Compound  Symmetry  Theory  Formation energy [eV/atom]
Sn$_{2}$Ag$_{3}$Ge$_{3}$P$_{6}$  I-43m  r²SCAN  -0.07